Computed values

Crystal  Case  Functional  Effective coordination number of O  Mean bond length around O [Å]
tetragonal (P42/nmc) ZrO2 co-doped with Gd on 6.25% and Ge on 3.12% of the cation sites, with compensating vacancies on 1.56% of the O sites  zero external stress, random alloy modelled by one Zr29Gd2GeO63 SQS  r²SCAN+rVV10  3.3  2.140
antipolar Pbca phase of Hf0.5Zr0.5O2 with Ga substituted on 6.25% of the cation sites and 1.56% of the O sites vacant for charge compensation  lattice-matched to the polar phase's (001) plane under -2% biaxial strain, own minimum-energy orientation, cation disorder from a single Hf15Zr15Ga2O63 SQS  r²SCAN+rVV10  3.4  2.125